crystal	space group	case	theory	formation energy [eV]
YSc₆GaN₈	Pmm2	neutral scandium-site vacancy (V_Sc) (site 5 of 6), 32-atom cell, from the pure elements	r2SCAN meta-GGA	9.9
TiGeO₄	I4₁md	neutral germanium-site vacancy (V_Ge), 48-atom cell, from the pure elements	r2SCAN meta-GGA	11.2